DFT results

octafluorocyclobutane adsorbed on fluorinated α-Al2O3(0001), with 15.3 bridging F per nm², adsorbed as the whole molecule, 0.73 per square nanometre by rev-vdW-DF2//r2SCAN+rVV10 (remark: not checked against measurements) -> adsorption energy (negative if bound) -0.23 eV
RuCp2 adsorbed on fluorinated monoclinic HfO2(-111), with 18.3 F per nm², coverage 0.76 per nm², intact by HSE06-D3//r2SCAN+rVV10 (remark: not checked against measurements; the surface is metastable, as it has a lower form) -> adsorption energy (negative if bound) -0.68 eV